## B<sub>2</sub>K<sub>4</sub>LiNaP<sub>4</sub> [Cm]
PBEsol+D3 results
electron effective mass: 0.88 m_e

## Ag<sub>2</sub>HgSeSiTe<sub>3</sub> [Cm]
PBEsol results
bulk modulus B<sub>0</sub>: 42 GPa

## Co<sub>3</sub>In<sub>2</sub> [P4/mmm]
MACE-MPA-0 (machine-learned potential) results
isotropic shear modulus μ (Hill approximation): 53.78 GPa
Hill Young's modulus E<sub>H</sub>: 142.1 GPa
C<sub>11</sub>: 168.2 GPa
C<sub>12</sub>: 119.2 GPa
C<sub>13</sub>: 113.3 GPa
C<sub>33</sub>: 163.4 GPa

## C<sub>2</sub>H<sub>10</sub>N<sub>2</sub>OS<sub>3</sub>W [P2<sub>1</sub>/c]
r2SCAN+D3(BJ) results
formation energy per atom: -0.5 eV atom⁻¹

## layered perovskite lanthanum dititanate [P2<sub>1</sub>]
SCAN+rVV10 results
hole conductivity effective mass (directional harmonic mean): 2.177 m_e

## In<sub>4</sub>IrSc<sub>5</sub> [P4/mmm]
r2SCAN results
formation energy per atom: -0.7 eV atom⁻¹

## Cu<sub>2</sub>In<sub>2</sub>Se<sub>5</sub>Zn [Cm]
r2SCAN results
bulk modulus B<sub>0</sub>: 62 GPa

## Li2AgTaSeS3 [P1]
r2SCAN results
remark: doubtful: it includes the strain energy of another functional's geometry
total energy with respect to the Cm configuration with 100% unlike-atom pairs: 219.6 meV per atom

## Na<sub>5</sub>NpO<sub>6</sub> [C2/m], (100) in-plane biaxial strain of +1.5%
r2SCAN+D3(BJ)+SOC results
calculated VBM–CBM gap: 1.2 eV

## HfLaO<sub>6</sub>P [P312], lattice parameters set to LaHfSbO<sub>6</sub> values
HSE12s results
electron effective mass: 0.55 m_e

## AlGa<sub>7</sub>S<sub>8</sub> [P3m1], (0001) in-plane biaxial strain of +2%
rVV10 results
electron effective mass: 0.17 m_e

## Ni<sub>3</sub>O<sub>4</sub> [Cmmm], (001) in-plane biaxial strain of -1.5%
MS-PBEl results
density of states within about 0.2 eV of the Fermi energy: 0.838 states/eV per atom